Calculated properties

According to PBEsol on r2SCAN+rVV10 geometries, a free-standing (112) film of 8 cation layers cut from tetragonal (P42/nmc) ZrO2 (indexed on a 3.6 × 3.6 × 5.2 Å cell, with 2 H2O taken up on each face per 37 Å² cell) (remark: not checked against measurements; it may have no barrier to the lower form; sensitive to the arrangement of H; only metastable) has an absolute value of the vacuum-level discontinuity across the film of 0.00 eV.
At the r2SCAN+rVV10 level, an M-phase (P21/c) Hf0.5Zr0.5O2 (001) film with 6 layers of metal ions and vacuum on both sides (Hf/Zr alternating plane by plane, after adsorption of 1 HCl per side per 27 Å² cell) (remark: not checked against measurements; sensitive to the arrangement of H) shows an absolute value of the vacuum-level discontinuity across the film of 0.67 eV and an ionisation energy minus that of the adsorbate-free film (taken from the bulk valence band edge, mean of both sides) of 0.11 eV.
At the LDA on r2SCAN+rVV10 geometries level, a freestanding anatase (I41/amd) TiO2 (112) slab with 6 cation layers (1 NH3(ads) per side per cell, cell area 29 Å²) (remark: not checked against measurements; sensitive to the arrangement of H) shows an absolute value of the vacuum-level discontinuity across the film of 0.01 eV.
According to LDA on r2SCAN+rVV10 geometries, a freestanding HfO2 membrane with (110) faces and 4 cation layers, derived from the centrosymmetric Pbcn polymorph (3 adsorbed H2O per face per 39 Å² surface unit cell, indices based on a 4.9 × 5.7 × 5.2 Å unit cell) (remark: not checked against measurements; some molecules are loosely bound and turn easily; sensitive to the arrangement of H) has an absolute value of the vacuum-level discontinuity across the film of 0.01 eV.